F6 Ga1 Tl1 (R-3) was studied in DD-PBE0, where its theoretical largest Eg near the Fermi energy equals 7.362 eV and its theoretical energy gap between occupied and unoccupied states equals 7.362 eV.